Relaxed structures from a DFT study of Be on Si's site at the Si core of the Lomer edge dislocation in SiC (F-43m)

They can include metastable forms and reference structures, such as a clean host or a free molecule. Learned potentials proposed many of the starting structures, and made any amorphous part.

The defect in the dipole's cell (BeC280Si279, charge -2), relaxed in r2SCAN:
560
Lattice="15.3561 -15.482 -1.5404 15.3562 15.482 1.5401 0 0 12.3218" pbc="T T T"
Si 15.316 -13.823 -0.001
C 13.916 -12.655 0
C 16.968 -12.728 0
Si 15.746 -9.399 0
Si 18.826 -9.448 -0.001
Si 12.736 -9.318 0
Si 9.728 -9.203 0
C 20.432 -8.356 0
C 14.276 -8.265 0
C 17.312 -8.305 0
C 8.188 -8.194 0
C 11.271 -8.207 0
Si 9.719 -5.15 -0.003
Si 6.651 -5.148 -0.003
Si 12.727 -5.066 -0.001
Si 15.725 -4.987 0
Si 18.817 -4.95 0
Si 21.965 -4.883 0
Si 25.123 -4.882 0
C 8.189 -4.172 -0.005
C 5.171 -4.062 0.001
C 11.195 -4.055 -0.003
C 14.162 -3.904 -0.001
C 17.213 -3.86 0
C 20.338 -3.792 0
C 26.749 -3.792 0
C 23.544 -3.694 0
Si 7.024 -1.056 -0.038
Si 9.319 -1.037 -0.016
Si 4.185 -0.685 -0.008
Si 12.183 -0.676 -0.004
Si 1.133 -0.585 -0.002
Si 15.241 -0.582 -0.001
Si 18.35 -0.516 0
Si 28.738 -0.516 -0.001
Si 21.548 -0.365 0
Si 25.54 -0.365 0
C 15.067 -14.909 1.54
Si 14.074 -11.566 1.54
Si 17.124 -11.637 1.54
C 18.759 -10.563 1.54
C 15.664 -10.491 1.54
C 12.678 -10.376 1.54
Si 8.187 -7.176 1.54
Si 11.269 -7.182 1.54
Si 14.283 -7.194 1.54
Si 17.322 -7.194 1.54
Si 20.434 -7.209 1.54
Si 23.544 -7.213 1.54
C 6.641 -6.175 1.54
C 9.735 -6.175 1.54
C 12.777 -6.117 1.54
C 15.786 -6.082 1.54
C 18.866 -6.076 1.54
C 21.988 -6.037 1.54
Si 8.182 -3.168 1.533
Si 5.256 -3.016 1.536
Si 11.114 -3.011 1.537
Si 14.032 -2.819 1.539
Si 17.09 -2.758 1.54
Si 20.253 -2.667 1.54
Si 26.835 -2.667 1.54
Si 23.544 -2.538 1.54
C 6.769 -2.042 1.541
C 9.6 -2.042 1.538
C 3.927 -1.761 1.54
C 12.442 -1.756 1.54
C 15.462 -1.671 1.54
C 18.557 -1.612 1.54
C 28.529 -1.613 1.54
C 21.77 -1.481 1.54
C 25.317 -1.481 1.54
Si 6.226 1.419 1.531
Si 10.138 1.428 1.536
Si 3.05 1.59 1.537
Si 13.323 1.594 1.539
Si 16.415 1.66 1.54
Si 19.437 1.758 1.54
Si 27.65 1.758 1.54
Si 22.255 2.086 1.54
Si 24.833 2.085 1.54
C 8.193 2.407 1.539
C 4.776 2.653 1.541
C 11.597 2.654 1.54
C 14.763 2.754 1.54
C 17.815 2.827 1.54
C 20.701 3.047 1.54
C 26.387 3.047 1.54
C 23.544 3.321 1.54
Si 6.622 5.935 1.538
Si 9.755 5.939 1.539
Si 12.905 6.036 1.54
Si 15.985 6.084 1.54
Si 18.995 6.165 1.54
Si 22.003 6.279 1.54
C 8.188 7.108 1.54
C 11.301 7.128 1.541
C 14.418 7.176 1.54
C 17.454 7.215 1.54
C 20.461 7.275 1.54
Si 19.001 10.413 1.54
Si 12.915 10.533 1.54
Si 16.005 10.495 1.54
C 14.517 11.621 1.54
C 17.565 11.574 1.54
Si 15.316 -13.823 3.082
C 13.916 -12.655 3.081
C 16.968 -12.728 3.081
Si 15.747 -9.399 3.081
Si 18.826 -9.448 3.081
Si 12.737 -9.319 3.081
Si 9.728 -9.204 3.081
C 20.432 -8.356 3.081
C 14.277 -8.265 3.081
C 17.313 -8.305 3.08
C 8.188 -8.194 3.081
C 11.271 -8.208 3.081
Si 6.65 -5.156 3.081
Si 9.721 -5.155 3.081
Si 12.728 -5.068 3.081
Si 15.726 -4.987 3.081
Si 18.817 -4.95 3.081
Si 21.965 -4.883 3.081
Si 25.123 -4.882 3.081
C 8.187 -4.172 3.081
C 5.176 -4.059 3.081
C 11.195 -4.055 3.081
C 14.162 -3.905 3.081
C 17.213 -3.861 3.081
C 20.338 -3.792 3.081
C 26.749 -3.792 3.081
C 23.544 -3.694 3.081
Si 7.032 -1.046 3.081
Si 9.33 -1.04 3.081
Si 4.18 -0.683 3.081
Si 12.189 -0.678 3.081
Si 1.13 -0.585 3.081
Si 15.243 -0.583 3.081
Si 18.351 -0.516 3.081
Si 28.737 -0.516 3.081
Si 21.548 -0.365 3.081
Si 25.54 -0.365 3.081
C 5.893 0.375 3.081
C 10.478 0.377 3.081
C 2.797 0.511 3.081
C 13.575 0.513 3.08
C 16.663 0.574 3.081
C 19.76 0.671 3.081
C 27.327 0.671 3.081
C 22.725 1.067 3.08
C 24.363 1.067 3.08
Si 8.189 3.566 3.08
Si 4.906 3.752 3.081
Si 11.468 3.755 3.081
Si 14.607 3.847 3.081
Si 17.657 3.917 3.081
Si 20.609 4.101 3.08
Si 26.479 4.101 3.08
Si 23.544 4.289 3.08
C 6.596 4.779 3.081
C 9.781 4.782 3.081
C 12.972 4.92 3.081
C 16.067 4.99 3.08
C 19.054 5.106 3.08
C 22.014 5.269 3.08
C 25.074 5.269 3.08
Si 11.299 8.276 3.081
Si 14.409 8.288 3.081
Si 17.446 8.286 3.081
Si 20.461 8.301 3.08
C 9.743 9.445 3.081
C 12.865 9.406 3.081
C 15.943 9.398 3.08
C 18.95 9.36 3.081
Si 14.641 12.723 3.08
Si 17.697 12.66 3.079
C 16.267 13.81 3.08
C 15.067 -14.909 4.621
Si 14.075 -11.566 4.622
Si 17.125 -11.638 4.623
C 18.759 -10.562 4.62
C 15.664 -10.492 4.621
C 12.678 -10.376 4.621
Si 8.187 -7.176 4.622
Si 11.269 -7.182 4.621
Si 14.283 -7.194 4.621
Si 17.322 -7.194 4.621
Si 20.434 -7.209 4.621
Si 23.544 -7.214 4.621
C 6.641 -6.175 4.622
C 9.735 -6.175 4.622
C 12.777 -6.117 4.621
C 15.786 -6.082 4.621
C 18.866 -6.076 4.621
C 21.988 -6.037 4.621
Si 8.182 -3.168 4.628
Si 5.256 -3.016 4.626
Si 11.114 -3.011 4.625
Si 14.032 -2.819 4.622
Si 17.09 -2.758 4.621
Si 20.253 -2.667 4.621
Si 26.835 -2.667 4.621
Si 23.544 -2.538 4.621
C 6.769 -2.042 4.621
C 9.6 -2.042 4.624
C 3.927 -1.761 4.621
C 12.442 -1.756 4.621
C 15.462 -1.671 4.621
C 18.557 -1.612 4.621
C 28.529 -1.613 4.621
C 21.77 -1.481 4.621
C 25.317 -1.481 4.621
Si 6.226 1.419 4.63
Si 10.138 1.428 4.626
Si 3.05 1.59 4.624
Si 13.323 1.594 4.622
Si 16.415 1.66 4.621
Si 19.437 1.758 4.621
Si 27.651 1.758 4.621
Si 22.255 2.086 4.621
Si 24.833 2.086 4.621
C 8.193 2.407 4.622
C 4.776 2.653 4.62
C 11.597 2.654 4.621
C 14.763 2.754 4.621
C 17.815 2.827 4.621
C 20.701 3.047 4.621
C 26.387 3.047 4.621
C 23.544 3.322 4.621
Si 6.622 5.935 4.623
Si 9.755 5.939 4.622
Si 12.905 6.036 4.621
Si 15.984 6.083 4.621
Si 18.995 6.164 4.621
Si 22.003 6.279 4.621
C 8.188 7.108 4.621
C 11.301 7.128 4.621
C 14.418 7.176 4.621
C 17.453 7.214 4.621
C 20.461 7.274 4.621
Si 19 10.411 4.621
Si 12.915 10.533 4.621
Si 16.004 10.493 4.621
C 14.517 11.621 4.621
C 17.566 11.574 4.621
Si 15.318 -13.823 6.163
C 13.916 -12.655 6.161
C 16.968 -12.731 6.162
Si 15.746 -9.399 6.162
Si 18.827 -9.449 6.162
Si 12.736 -9.318 6.161
Si 9.728 -9.203 6.161
C 20.432 -8.356 6.161
C 14.276 -8.265 6.161
C 17.313 -8.306 6.161
C 8.188 -8.194 6.162
C 11.271 -8.207 6.162
Si 9.719 -5.15 6.164
Si 6.651 -5.148 6.164
Si 12.727 -5.066 6.162
Si 15.725 -4.987 6.162
Si 18.817 -4.95 6.161
Si 21.965 -4.883 6.161
Si 25.123 -4.882 6.161
C 8.189 -4.172 6.167
C 5.171 -4.062 6.161
C 11.195 -4.055 6.164
C 14.162 -3.904 6.162
C 17.213 -3.86 6.161
C 20.338 -3.792 6.161
C 26.749 -3.792 6.161
C 23.544 -3.694 6.161
Si 7.024 -1.056 6.199
Si 9.319 -1.037 6.177
Si 4.185 -0.685 6.17
Si 12.183 -0.676 6.166
Si 1.133 -0.585 6.164
Si 15.241 -0.582 6.162
Si 18.35 -0.515 6.161
Si 28.738 -0.516 6.162
Si 21.548 -0.365 6.161
Si 25.54 -0.365 6.161
C 5.888 0.372 6.16
C 10.476 0.377 6.163
C 2.798 0.51 6.161
C 13.574 0.513 6.161
C 16.662 0.574 6.161
C 19.76 0.671 6.161
C 27.327 0.671 6.161
C 22.725 1.067 6.161
C 24.363 1.067 6.161
Si 8.192 3.561 6.17
Si 4.907 3.748 6.167
Si 11.469 3.755 6.164
Si 14.608 3.846 6.162
Si 17.658 3.917 6.162
Si 20.609 4.101 6.161
Si 26.479 4.101 6.161
Si 23.544 4.289 6.161
C 6.597 4.778 6.162
C 9.783 4.783 6.161
C 12.974 4.92 6.161
C 16.067 4.99 6.161
C 19.054 5.106 6.161
C 22.014 5.269 6.161
C 25.075 5.269 6.161
Si 11.299 8.276 6.161
Si 14.409 8.288 6.161
Si 17.446 8.286 6.161
Si 20.461 8.301 6.162
C 9.743 9.445 6.161
C 12.865 9.407 6.161
C 15.943 9.398 6.161
C 18.951 9.36 6.16
Si 14.641 12.723 6.162
Si 17.697 12.66 6.163
C 16.267 13.81 6.161
C 15.07 -14.911 7.701
Si 14.075 -11.566 7.701
Si 17.125 -11.639 7.701
C 18.759 -10.564 7.701
C 15.664 -10.492 7.701
C 12.678 -10.376 7.701
Si 8.186 -7.173 7.702
Si 11.268 -7.181 7.702
Si 14.283 -7.194 7.702
Si 17.322 -7.194 7.701
Si 20.433 -7.209 7.701
Si 23.544 -7.214 7.701
C 6.64 -6.174 7.702
C 9.734 -6.174 7.703
C 12.776 -6.117 7.702
C 15.786 -6.082 7.701
C 18.866 -6.076 7.701
C 21.988 -6.037 7.701
Si 8.158 -3.131 7.715
Si 5.277 -2.994 7.708
Si 11.102 -2.999 7.708
Si 14.026 -2.815 7.703
Si 17.088 -2.757 7.701
Si 20.252 -2.667 7.701
Si 26.836 -2.667 7.701
Si 23.544 -2.538 7.701
C 6.762 -2.037 7.706
C 9.597 -2.036 7.71
C 3.926 -1.76 7.703
C 12.44 -1.755 7.703
C 15.461 -1.671 7.701
C 18.556 -1.612 7.701
C 28.53 -1.613 7.701
C 21.769 -1.481 7.701
C 25.318 -1.481 7.701
Si 6.218 1.376 7.742
Si 10.133 1.428 7.715
Si 3.056 1.587 7.709
Si 13.322 1.593 7.705
Si 16.414 1.66 7.702
Si 19.437 1.758 7.701
Si 27.651 1.758 7.702
Si 22.255 2.086 7.701
Si 24.833 2.086 7.701
C 8.209 2.406 7.704
C 4.777 2.65 7.698
C 11.602 2.653 7.701
C 14.764 2.753 7.702
C 17.815 2.827 7.701
C 20.701 3.047 7.701
C 26.387 3.047 7.701
C 23.544 3.321 7.701
Si 6.623 5.933 7.703
Si 9.757 5.939 7.702
Si 12.906 6.036 7.702
Si 15.985 6.084 7.702
Si 18.995 6.165 7.702
Si 22.003 6.279 7.702
C 8.189 7.108 7.702
C 11.302 7.129 7.701
C 14.419 7.176 7.701
C 17.454 7.215 7.701
C 20.461 7.275 7.702
Si 19.001 10.413 7.702
Si 12.915 10.533 7.702
Si 16.006 10.495 7.702
C 14.517 11.621 7.702
C 17.565 11.574 7.702
Si 15.318 -13.823 9.24
C 13.916 -12.655 9.241
C 16.968 -12.731 9.241
Si 15.746 -9.399 9.241
Si 18.827 -9.449 9.241
Si 12.736 -9.318 9.241
Si 9.728 -9.203 9.241
C 20.432 -8.356 9.241
C 14.276 -8.265 9.242
C 17.313 -8.306 9.241
C 8.187 -8.194 9.242
C 11.271 -8.207 9.242
Si 6.65 -5.144 9.242
Si 9.714 -5.145 9.242
Si 12.725 -5.064 9.241
Si 15.724 -4.986 9.241
Si 18.816 -4.949 9.241
Si 21.965 -4.882 9.241
Si 25.124 -4.882 9.241
C 8.185 -4.17 9.242
C 5.174 -4.059 9.242
C 11.194 -4.055 9.242
C 14.161 -3.904 9.241
C 17.212 -3.86 9.241
C 20.338 -3.792 9.241
C 26.749 -3.792 9.241
C 23.544 -3.694 9.241
Be 6.952 -1.063 9.241
Si 9.203 -0.986 9.242
Si 4.251 -0.666 9.242
Si 12.157 -0.668 9.242
Si 1.144 -0.582 9.242
Si 15.237 -0.581 9.241
Si 18.349 -0.515 9.241
Si 28.74 -0.515 9.241
Si 21.548 -0.364 9.241
Si 25.541 -0.364 9.241
C 5.887 0.354 9.242
C 10.484 0.37 9.242
C 2.807 0.498 9.242
C 13.571 0.508 9.241
C 16.663 0.573 9.242
C 19.76 0.671 9.241
C 27.328 0.671 9.241
C 22.725 1.067 9.241
C 24.363 1.067 9.241
Si 8.197 3.558 9.242
Si 4.907 3.742 9.242
Si 11.471 3.754 9.242
Si 14.609 3.846 9.242
Si 17.658 3.917 9.241
Si 20.61 4.101 9.242
Si 26.479 4.101 9.241
Si 23.544 4.289 9.242
C 6.598 4.776 9.242
C 9.786 4.785 9.242
C 12.975 4.92 9.242
C 16.068 4.99 9.242
C 19.054 5.106 9.242
C 22.014 5.269 9.242
C 25.074 5.269 9.242
Si 11.3 8.276 9.242
Si 14.41 8.289 9.242
Si 17.447 8.288 9.242
Si 20.461 8.303 9.242
C 9.744 9.445 9.242
C 12.866 9.407 9.242
C 15.944 9.399 9.242
C 18.951 9.362 9.242
Si 14.644 12.725 9.242
Si 17.706 12.667 9.244
C 16.267 13.809 9.242
Si 6.218 1.376 10.741
C 15.067 -14.909 10.782
Si 14.074 -11.566 10.781
Si 17.125 -11.638 10.779
C 18.759 -10.562 10.782
C 15.664 -10.492 10.781
C 12.678 -10.376 10.782
Si 8.186 -7.173 10.781
Si 11.268 -7.181 10.781
Si 14.283 -7.194 10.781
Si 17.322 -7.194 10.781
Si 20.433 -7.209 10.781
Si 23.544 -7.214 10.781
C 6.64 -6.174 10.781
C 9.734 -6.174 10.78
C 12.776 -6.117 10.781
C 15.786 -6.082 10.781
C 18.866 -6.076 10.781
C 21.988 -6.037 10.781
Si 8.158 -3.131 10.768
Si 5.277 -2.994 10.775
Si 11.102 -2.999 10.775
Si 14.026 -2.815 10.78
Si 17.088 -2.757 10.781
Si 20.252 -2.667 10.781
Si 26.836 -2.667 10.781
Si 23.544 -2.538 10.782
C 6.762 -2.037 10.777
C 9.597 -2.036 10.773
C 3.926 -1.76 10.78
C 12.441 -1.755 10.78
C 15.461 -1.671 10.782
C 18.556 -1.612 10.782
C 28.53 -1.613 10.782
C 21.769 -1.481 10.782
C 25.318 -1.481 10.782
Si 10.133 1.428 10.768
Si 3.056 1.587 10.774
Si 13.322 1.594 10.778
Si 16.414 1.66 10.781
Si 19.437 1.758 10.782
Si 27.651 1.758 10.781
Si 22.255 2.086 10.782
Si 24.833 2.086 10.781
C 8.209 2.406 10.779
C 4.777 2.65 10.786
C 11.602 2.653 10.782
C 14.764 2.753 10.781
C 17.816 2.827 10.782
C 20.701 3.047 10.782
C 26.387 3.047 10.782
C 23.544 3.321 10.782
Si 6.623 5.933 10.78
Si 9.757 5.939 10.781
Si 12.906 6.037 10.781
Si 15.986 6.084 10.782
Si 18.995 6.165 10.782
Si 22.003 6.279 10.782
C 8.189 7.108 10.782
C 11.302 7.129 10.782
C 14.419 7.176 10.782
C 17.454 7.216 10.782
C 20.461 7.275 10.782
Si 19.004 10.418 10.782
Si 12.916 10.534 10.782
Si 16.007 10.496 10.782
C 14.517 11.621 10.782
C 17.566 11.575 10.782
C 5.888 0.372 12.323
C 10.476 0.378 12.32
C 2.798 0.51 12.322
C 13.574 0.513 12.322
C 16.662 0.574 12.322
C 19.76 0.671 12.322
C 27.327 0.671 12.322
C 22.725 1.067 12.322
C 24.363 1.067 12.322
Si 8.191 3.561 12.313
Si 4.907 3.748 12.316
Si 11.47 3.755 12.319
Si 14.608 3.846 12.321
Si 17.658 3.917 12.322
Si 20.609 4.101 12.322
Si 26.479 4.101 12.322
Si 23.544 4.289 12.322
C 6.597 4.778 12.321
C 9.783 4.783 12.322
C 12.974 4.92 12.322
C 16.067 4.99 12.322
C 19.054 5.106 12.322
C 22.014 5.269 12.322
C 25.074 5.269 12.322
Si 11.3 8.276 12.322
Si 14.41 8.289 12.322
Si 17.447 8.288 12.322
Si 20.461 8.303 12.321
C 9.744 9.445 12.322
C 12.866 9.407 12.322
C 15.944 9.399 12.322
C 18.951 9.362 12.322
Si 14.644 12.725 12.321
Si 17.706 12.667 12.32
C 16.267 13.809 12.322
